Calculated properties

Within r2SCAN+rVV10, the reaction Si-H* + SiH3(NMe2) → Si-SiH3* + HNMe2 (ligand exchange on a hydrogen-ended surface) on Si(100)-(2×1):H (one H per dimer atom) (1.18 nm² cell) (remark: not checked against measurements) is found to have an E(pre-reaction complex) − E(surface) − E(gas-phase reactant) of -0.37 eV, a final-state energy with the by-product desorbed, referenced to the isolated reactants of 0.09 eV, an energy of the adsorbed products relative to the separated reactants, prior to desorption of -0.18 eV and an energy cost of releasing the product molecule from the surface into the gas phase of 0.27 eV.
Within HSE06-D3(BJ)//r2SCAN+rVV10, the reaction O-AlMe2* + O3 → O-AlMe(OOOMe)* (oxidant's insertion; following O-H* + AlMe3 → O-AlMe2* + CH4; the grafted Al is bonded to one O and one OH of the surface) on alpha-cristobalite SiO2 (101) surface, single silanol coverage 4.9 /nm² (1.63 nm² cell) (remark: not checked against measurements; the surface has already gained unpaired spins) is found to have an adsorption energy before reaction, E(adsorbed) − E(separated) of -0.62 eV.
Within HSE06-D3(BJ)//r2SCAN+rVV10, the etch step (*N)SiF3 + H(g) → *N• + SiHF3(g) (H• breaking the last Si-N back bond, from the Si side; once the site has reacted with 2 HF) on a-Si3N4 with coverages of 4.3 nm⁻² for F and 4.3 nm⁻² for NH (at a site with one Si that starts bonded to F at 1.57, F at 1.58, F at 1.58 and N at 1.67 Å, whose 1.67 Å bond breaks, 1.16 nm² cell) (remark: not checked against measurements; one patch of a glass that a learned potential made; one site of one small amorphous model; the surface is metastable, as it has a lower form) is found to have an E_ads = E(surface + reactant) − E(surface) − E(reactant) of -0.05 eV.
The reaction B2H6(g) → BH3* + BH3(g) (dissociative adsorption) at the two atoms of one dimer (bare Ge and bare Ge) on Ge(001)-2×1:H (otherwise fully H-covered) at +1.5% in-plane strain (2.64 nm² cell) was studied in rev-vdW-DF2//r2SCAN+rVV10 (remark: not checked against measurements), where its adsorption energy before reaction, E(adsorbed) − E(separated) equals -0.28 eV, its energy change on going from the separated reactants to the separated products equals 1.07 eV and its energy change from the separated reactants to the separated products, at the energetically preferred site found equals 0.79 eV.
Within RPBE//r2SCAN+rVV10, the reaction O-H* + SnI4 → O-SnI3* + HI (first ligand exchange) on hydroxylated m-HfO2(-111) (2.3 terminal OH nm⁻², 2.3 bridging OH nm⁻²) (1.31 nm² cell) (remark: not checked against measurements) is found to have an E(pre-reaction complex) − E(surface) − E(gas-phase reactant) of 0.49 eV, a final-state energy with the by-product desorbed, referenced to the isolated reactants of 1.18 eV, an energy of the adsorbed products relative to the separated reactants, prior to desorption of 1.34 eV and an energy cost of releasing the product molecule from the surface into the gas phase of -0.16 eV.
Within rev-vdW-DF2//r2SCAN+rVV10, the reaction OH* + H2O2 → OOH* + H2O (surface group's replacement) on hydroxylated β-Ga2O3(010), with 5.8 terminal OH and 5.8 bridging OH per nm² (1.37 nm² cell) (remark: not checked against measurements) is found to have an adsorption energy before reaction, E(adsorbed) − E(separated) of -0.92 eV, an energy change on going from the separated reactants to the separated products of 0.36 eV, an energy change from the separated reactants to the separated products, at the energetically preferred site found of -0.14 eV, a ΔE_rxn from the separated reactants to the adsorbed products, prior to desorption of -0.78 eV and an E_des (product) of 1.14 eV.
The reaction AsH2C(CH3)3(g) + CH3* → AsHC(CH3)3* + CH4(g) (exchange with a surface group; the molecule's H atom bonds to the surface group's C atom, and the rest of the molecule stays on the surface) at a surface Ga atom on otherwise clean α phase of the c(4×4) reconstruction of GaAs(001) (a neighbouring As bears H, the dimer is the middle one of its block, 1.28 nm² cell) was studied in rev-vdW-DF2//r2SCAN+rVV10 (remark: not checked against measurements), where its adsorption energy before reaction, E(adsorbed) − E(separated) equals -0.78 eV, its energy change on going from the separated reactants to the separated products equals -0.25 eV, its ΔE_rxn from the separated reactants to the adsorbed products, prior to desorption equals -0.39 eV and its E_des (product) equals 0.14 eV.
Within RPBE//r2SCAN+rVV10, the reaction MeOH → OMe* + H* (dissociative adsorption) on bare (110) face of rutile TiO2 (1.15 nm² cell) (remark: not checked against measurements; sensitive to the slab's thickness) is found to have an adsorption energy before reaction, E(adsorbed) − E(separated) of -0.41 eV and a reaction energy with the separated reactants as the zero of energy, to the product of -0.57 eV.
Within ωB97M-V//r2SCAN+rVV10, the ligand transfer F* + SOCl2 → Cl* + SOFCl, which hands Cl to a top Li atom (originally bonded to 5 F) on (100) LiF (1.18 nm² cell) (remark: not checked against measurements) is found to have an E_ads of the reactant prior to reaction (more negative = stronger binding) of -0.41 eV, an energy change of reaction, separated reactants to products after desorption of 0.10 eV, a ΔE_rxn (separated reactants → adsorbed products, before desorption) of -0.34 eV and a reaction energy of the product desorption step of 0.44 eV.
The reaction SiCl3CH3(g) → SiCl2CH3* + Cl* (dissociative adsorption; SiCl2CH3 goes to the C atom and Cl to the Si atom) at two bonded surface atoms (bare Si and bare C) on otherwise H-passivated 4H-SiC (11-20) surface (1.07 nm² cell) was studied in HSE06-D3(BJ)//r2SCAN+rVV10 with a ωB97M-V cluster correction (remark: not checked against measurements), where its E(pre-reaction complex) − E(surface) − E(gas-phase reactant) equals -0.77 eV and its E_rxn of the product vs. separated reactants equals -1.71 eV.
The ligand transfer F* + CH3COCl → Cl* + CH3COF, which hands Cl to a top Al atom (originally bonded to 3 O and 3 F) on fluorinated α-Al2O3(0001) with 15.3 F/nm² (1.37 nm² cell) was studied in rev-vdW-DF2//r2SCAN+rVV10 (remark: not checked against measurements), where its E_ads of the reactant prior to reaction (more negative = stronger binding) equals -0.25 eV and its net reaction energy including product desorption, relative to the separated reactants, for the lowest-energy surface form found equals 0.99 eV.
The reaction H2(g) + Cl* → H* + HCl(g) (exchange with a surface group; the molecule's H atom bonds to the surface group's Cl atom, and the rest of the molecule stays on the surface) at a surface In atom on otherwise bare InP(110) (a neighbouring P bears H, 1.47 nm² cell) was studied in ωB97M-V//r2SCAN+rVV10 (remark: not checked against measurements; that state lies past the path's highest saddle), where its adsorption energy before reaction, E(adsorbed) − E(separated) equals -0.17 eV.
Within r2SCAN+rVV10, the reaction Zn(CH3)2(g) → ZnCH3* + CH3* (dissociative adsorption; ZnCH3 goes to the As atom and CH3 to the In atom) at a threefold atom at the trench's edge and the dimer atom that it bears (bare In and bare As) on clean InAs(001) with the β2(2×4) reconstruction (2.96 nm² cell) (remark: not checked against measurements) is found to have an adsorption energy before reaction, E(adsorbed) − E(separated) of -0.86 eV and a reaction energy with the separated reactants as the zero of energy, to the product of -0.99 eV.
The etch step (*C)2(*CH)CH + I(g) → (*C)2(*CH)C• + HI(g) (I• taking H) on diamond(100)-(2×1):H, one H on each dimer atom (1.01 nm² cell) was studied in HSE06-D3(BJ)//r2SCAN+rVV10 with a ωB97M-V cluster correction (remark: not checked against measurements; the gas has taken charge in one state, which semilocal DFT tends to put too low; without the halogen atom's spin-orbit coupling), where its E_ads of the reactant prior to reaction (more negative = stronger binding) equals -0.38 eV.
The etch step F2(g) → F (on a further Ge) + F (on the site's neighbour Ge and a further Si), with the surface's Ge-Si parted (the first reaction of F2 near the Ge-Ge back bond of (*Ge)(*Si)(*SiF)GeF) on (2×1) Si0.5Ge0.5(100) with one fluorine atom chemisorbed on each atom of the surface dimers (near the site: one Ge that starts bonded to Si at 2.37, Ge at 2.43, Ge at 2.45 and Ge at 2.45 Å, 1.22 nm² cell) was studied in rev-vdW-DF2//r2SCAN+rVV10 (remark: not checked against measurements; one random arrangement of the alloy), where its E_ads = E(surface + reactant) − E(surface) − E(reactant) equals -0.16 eV and its product energy minus the sum of the isolated reactant energies equals -5.07 eV.
The ligand transfer F* + SiBr4 → Br* + SiFBr3, which hands Br to a top Mg atom (originally bonded to 5 F) on (110) MgF2 (1.58 nm² cell) was studied in r2SCAN+rVV10 (remark: not checked against measurements), where its E_ads of the reactant prior to reaction (more negative = stronger binding) equals -0.77 eV and its ΔE_rxn (separated reactants → adsorbed products, before desorption) equals -0.61 eV.